First-principles data

Crystal & Space group & System & Theory & Remark & Result \\
\hline
(112̄0) InIr₂O₆ surface & P3̄1m & 10.2 Å film & r²SCAN & - & mean distance to the nearest neighbour 1.961 Å; distance between the film's outermost nuclei 9.600 Å; shortest distance between two atoms 1.843 Å \\
NiTi₂ & Fd3̄m & nickel-site tin, 1 in 8 & r²SCAN & - & density of states within about 0.4 eV of the Fermi level 1.179 states/eV per atom \\
(010) Mo₂V₃W₃ surface & Immm & 8.7 Å film & GGA-PBEsol & - & density of states within about 0.2 eV of the Fermi level 0.764 states/eV per atom \\
Cd₅HgSe₆ & Cm & selenium-site arsenic (site 4 of 6), 1 in 18 & r2SCAN+rVV10 & doubtful: it includes the strain energy of another functional's geometry & substitution energy 2.21 eV \\
LaSSeY & R3m & neutral vacancy on the selenium sublattice, 28-atom cell, from the pure elements & HSE06 & doubtful: it includes the strain energy of another functional's geometry & formation energy 4.46 eV \\
CoNi₃Pt & R3m & - & r²SCAN & - & net magnetic moment 0.87 μB per atom \\
NaLi4NBr2 & R-3m & - & HSE12s & - & calculated band gap 2.58 eV \\
BaTl2S2 & R-3m & - & B1WC & - & calculated widest gap near the Fermi level 2.342 eV; calculated gap between filled and empty levels 2.342 eV \\
In5NAs3Sb & R3m & - & r2SCAN+SOC & - & density of states within about 0.2 eV of the Fermi level 0.080 states/eV per atom \\
RuPtNi2Al2 & P4mm & neutral Pt-on-Al antisite (8-fold site), 24-atom cell & AM05 & - & density of states within about 0.4 eV of the Fermi level 0.887 states/eV per atom \\
C₂Hf₂N₅Ti₅ & P1̄ & neutral vacancy on the nitrogen sublattice (next to 6 Ti), 28-atom cell, from the pure elements & r2SCAN-L & doubtful: it includes the strain energy of another functional's geometry & formation energy 3.24 eV \\
BaCu & R3̄m & barium-site lanthanum, 1 in 14 & HSE06 & - & substitution energy 0.20 eV \\
(110) NTa surface & I4₁md & 9.2 Å film & MS0 & - & ionization potential 3.09 eV \\
Au2Cu & I4/mmm & - & LDA & - & density of states within about 0.2 eV of the Fermi level 0.273 states/eV per atom; mean Fermi velocity 10.47 10⁵ m/s \\
ordered In₀.₅Ga₀.₅P₀.₈₇₅As₀.₁₂₅ & Cm & indium-site cadmium (site 1 of 4), 1 in 12 & HSE06 & - & calculated widest gap near the Fermi level 1.240 eV; calculated gap between filled and empty levels 0.000 eV \\
(101̄0) Ga₃RhSn₂Y₃ surface & P6̄2m & 18.6 Å film & r2SCAN+SOC & doubtful: it includes the strain energy of another functional's geometry & surface energy 0.87 J/m² \\